Task: estimate the r²SCAN with semicore states result for the 90 O atoms in amorphous In-Ga-Zn-O (In:Ga:Zn = 2:1:3) (pristine structure from quench run 5) (remark: such values missed their lab check; a learned potential made the glass).
Answer: mean absolute ¹⁷O quadrupolar coupling constant C_Q over all sites 3.18 MHz, average absolute ¹⁷O NQCC (C_Q) across the 31 sites bonded to 3 metal cations 4.57 MHz and average absolute ¹⁷O NQCC (C_Q) across the 58 sites bonded to 4 metal cations 2.47 MHz

Q: What does LAK on r²SCAN geometries give for amorphous InGaZnO4 quenched at 3 K/ps (in the absence of defects) (remark: such values missed their lab check; a learned potential made the glass)?
A: The ¹⁷O NMR quadrupolar coupling C_Q (mean absolute value, averaged over 8 melt-quench models) is 3.41 MHz, the smallest site-averaged ¹⁷O C_Q magnitude among 8 quenched models is 3.12 MHz, the site-averaged absolute NQCC (C_Q) of O-17, maximum among 8 quenched structures is 3.59 MHz, the 1σ sample-to-sample spread in the mean absolute ¹⁷O quadrupolar coupling constant C_Q across 8 quenched samples is 0.14 MHz, the average absolute ⁶⁷Zn quadrupole coupling constant C_Q over 8 quenched models is 22.0 MHz and the minimum mean magnitude of the ⁶⁷Zn nuclear quadrupole coupling constant C_Q over 8 quenched samples is 20.9 MHz.